First-principles data

| Formula | System | Method | Remark | Shortest adsorbate–surface C–W distance (C of the adsorbate, W of the surface) [Å] | Shortest adsorbate–surface O–W distance (O of the adsorbate, W of the surface) [Å] | Shortest adsorbate–surface H–W distance (H of the adsorbate, W of the surface) [Å] | Maximum Ru-O bond strain in the molecule on adsorption [%] | Adsorbate net charge from Bader analysis [e] |
|---|---|---|---|---|---|---|---|---|
| bare W(110) | bis(acetylacetonato)dicarbonylruthenium adsorbed, 1.48 nm² cell | r2SCAN+rVV10 | crowded by its periodic images; the adsorbed molecule has a nearly broken bond | 2.06 | 2.05 | 2.01 | 78 | -3.84 |